Computed values

At the r2SCAN+rVV10 level, orthorhombic CsYbAlSe3 (#63) shows a calculated band gap with spin-orbit coupling of 0.00 eV.
At the r2SCAN+U+rVV10 level, K2Ni(CO3)2·4H2O (P21/c) shows a net magnetic moment of 0.09 μB per atom.
At the hybrid DFT (HSE06) level, triclinic C18H10N2O (#2) shows a calculated band gap of 2.55 eV.
According to DFT (r2SCAN), orthorhombic MgB2O4 (#60) has a mean electron effective mass of 0.50 electron masses.